## Rb2KNaAu4Se2S2 [Imm2]
rSCAN results
remark: doubtful: it includes the strain energy of another functional's geometry
ΔE_mix vs. Amm2 RbKAu2SeS and Amm2 RbNaAu2SeS: 3.955 meV/atom